formula; space group; system; functional; remark; result
ZrSi2; Cmcm; Cl migration by the interstitial mechanism, at rest Cl takes a site of Si and pushes that atom out, in the fastest direction, along [100], under 1 bar of Cl2, as if the solution stayed dilute and no compound formed; r2SCAN+rVV10 + harmonic transition-state theory on rescaled r2SCAN geometries and vibrations; "not checked against measurements; one saddle of the network is mostly a move of host atoms, with an assumed prefactor; reaching this path from the most stable site may cost more"; "log10 of the permeability in atoms/(m s) (100 °C) -48.9; log10 of the permeability in atoms/(m s) (400 °C) -19.3; log10 of the permeability in atoms/(m s) (800 °C) -5.5"
clean m-ZrO₂(1̄11); -; "C atom (in C4H12HfN2; bonded to 3 H and N; one of 4 alike) of the adsorbed product of the step Hf(NMe2)3* → Hf(NMe2)2* + NMe2* (earlier: Hf(NMe2)4 dissociates at its bond to NMe2), coverage 0.75 per nm²"; PBEsol ΔSCF on r2SCAN+rVV10 geometries; "its lab check passed, but had no case like this; the product may have lower forms"; core-level C 1s binding energy (from the vacuum level of the adsorbate-free surface, calibrated to one measured line) 290.84 eV
WSi2; I4/mmm; F trapped at a vacancy of Si; r2SCAN meta-GGA; not checked against measurements; "log10 of the vacancies per host atom needed to trap half of the F (100 °C) -58.0; log10 of the vacancies per host atom needed to trap half of the F (400 °C) -32.2; log10 of the vacancies per host atom needed to trap half of the F (800 °C) -20.3"
alpha-quartz silicon(IV) oxide; #154; O–P defect pair (Oᵢ–P_Si), net spin 0 μB at charge +1 and 1 μB at charge 0, in a metastable form at charge 0; HSE06 hybrid DFT; "a lower electronic state was found; from an extrapolated curve; such values missed their lab check"; relaxation energy (charge 0, from the geometry of charge +1) 5.16 eV
O-precovered W(110) (0.5 ML, 3-fold hollows, 2×1 overlayer); -; reaction H2S → SH* + H* (dissociative adsorption), 1.13 nm² cell; r2SCAN+rVV10; -; "H-S distance at the transition state (a bond that the reaction breaks) 1.42 Å; lower bound on the transition state's imaginary frequency 131 cm-1"
amorphous In-Zn oxide (In:Zn = 1:2); -; "O atom (of those within 4 Å) whose 1s level changes most at an O vacancy holding one H (charge -1; with two electrons trapped on metals)"; r2SCAN ΔSCF; "not checked against measurements; a learned potential made the glass; without the cell's charged background, about 0.2 eV higher per unit of positive charge; most sites may ionize in a larger cell; some sites include a lasting rearrangement of the glass; most sites are probably less stable than at charge +1"; core-level O 1s binding-energy shift (relative to its element's mean in the defect-free film, mean over the 3 sites where it's bonded to 4 Zn) -0.11 eV
ligand-exchange equilibrium [Ti(C₅H₇O₂)(OH)(H₂O)₃]²⁺ + C₅H₈O₂ ⇌ [Ti(C₅H₇O₂)₂(H₂O)₂]²⁺ + 2 H₂O in water; -; ligand, in any protonation state: acetylacetonate; ωB97M-V/SMD//B3LYP-D4 with 12 explicit outer waters; not checked against measurements, and ωB97M-V/SMD's mean absolute error on binding constants is 2.5 log units; "log10 of the equilibrium constant at 25 °C -0.6; standard Gibbs energy of reaction at 25 °C 3.2 kJ/mol"
oxygen vacancy in amorphous In₂O₃; -; -; HSE06 hybrid DFT; "a learned potential made the glass; not checked against measurements; the RPA puts such levels lower in energy; some of its traps are shallow in r2SCAN, and may ionise in a larger cell"; standard deviation over samples of the transition level (+2/0, between each charge's most stable site) 0.13 eV